DFT results

PET-MAD-S 1.6 (machine-learned potential) run on Hf-Cu-Zn compound HfCu4Zn4 (space group No. 139) (remark: doubtful: it relaxed to a cell whose proportions differ from the given one's by over 8%) finished: min. optical phonon freq. at Γ (imag. as negative) = 88.05 cm-1